First-principles data

- BaBe$_2$As$_2$ (I4/mmm, tetragonal): SCAN formation energy per atom -0.76 eV atom⁻¹